{"formula": "m-HfO2 (011) slab in vacuum (P21/c, 12 cation layers)", "case": "clean surface", "xc": "r2SCAN+rVV10", "remark": "not checked against measurements", "bond length averaged over cation layer 1 as counted from each of the two surfaces [Å]": 2.062, "bond length averaged over cation layer 2 as counted from each of the two surfaces [Å]": 2.119, "bond length averaged over cation layer 3 as counted from each of the two surfaces [Å]": 2.123, "bond length averaged over cation layer 4 as counted from each of the two surfaces [Å]": 2.127, "bond length averaged over cation layer 5 as counted from each of the two surfaces [Å]": 2.125, "bond length averaged over cation layer 6 as counted from each of the two surfaces [Å]": 2.125}
{"formula": "m-Hf0.5Zr0.5O2 (110) slab in vacuum (P21/c, 10 cation layers)", "case": "plane-by-plane Hf/Zr ordering, uncovered surfaces", "xc": "r2SCAN+rVV10", "remark": "not checked against measurements", "mean bond length in cation plane 1 from the higher-E_vac surface [Å]": 2.070, "mean bond length in cation plane 2 from the higher-E_vac surface [Å]": 2.129, "mean bond length in cation plane 3 from the higher-E_vac surface [Å]": 2.125, "mean bond length in cation plane 4 from the higher-E_vac surface [Å]": 2.132, "mean bond length in cation plane 5 from the higher-E_vac surface [Å]": 2.133, "mean bond length in cation plane 6 from the higher-E_vac surface [Å]": 2.132}
{"formula": "a free-standing (100) film of 4 cation layers cut from θ (C2/m) Al2O3", "case": "indexed on a 11.8 × 2.9 × 5.6 Å cell, bare", "xc": "r2SCAN+rVV10", "remark": "not checked against measurements", "bond length averaged over cation layer 1 as counted from each of the two surfaces [Å]": 1.839, "bond length averaged over cation layer 2 as counted from each of the two surfaces [Å]": 1.849}
{"formula": "freestanding ZrO2 membrane with (100) faces and 6 cation layers, derived from the antipolar orthorhombic Pbca polymorph", "case": "indexed with a = 10.1 Å, b = 5.3 Å, c = 5.1 Å, 1 × (3 O → 2 N) per face per 27 Å² cell", "xc": "r2SCAN+rVV10", "remark": "not checked against measurements", "bond length averaged over cation layer 1 as counted from each of the two surfaces [Å]": 2.050, "bond length averaged over cation layer 2 as counted from each of the two surfaces [Å]": 2.165, "bond length averaged over cation layer 3 as counted from each of the two surfaces [Å]": 2.150}
{"formula": "unsupported (210) thin film of brookite-phase TiO2 with 3 cation layers", "case": "indexing cell: 9.2 × 5.4 × 5.1 Å, adsorbates: none", "xc": "r2SCAN+rVV10", "remark": "not checked against measurements", "bond length averaged over cation layer 1 as counted from each of the two surfaces [Å]": 1.910, "bond length averaged over cation layer 2 as counted from each of the two surfaces [Å]": 1.937}